Computed values

At the DFT (r2SCAN) level, a rhombohedral SnGeSeTe(11-20) slab (space group R3m) (4.2 Å thick film) shows an average distance from each atom to its closest neighbor of 2.675 Å, a height difference between the highest and lowest nuclei in the film of 2.007 Å and a closest atom–atom distance of 2.598 Å. According to DFT (r2SCAN), a famatinite-type Cu3SbSe4(100) slab (8.4 Å thick film) has an average distance from each atom to its closest neighbor of 2.388 Å, a height difference between the highest and lowest nuclei in the film of 8.324 Å and a closest atom–atom distance of 2.311 Å. At the DFT (PBE) level, a tetragonal PVO4(100) slab (space group I-4) (7.9 Å thick film) shows an average distance from each atom to its closest neighbor of 1.607 Å, a height difference between the highest and lowest nuclei in the film of 7.135 Å and a closest atom–atom distance of 1.465 Å. According to DFT (r2SCAN), a tetragonal NbRh(110) slab (space group P4/mmm) (10.0 Å thick film) has an average distance from each atom to its closest neighbor of 2.732 Å, a height difference between the highest and lowest nuclei in the film of 7.910 Å and a closest atom–atom distance of 2.702 Å.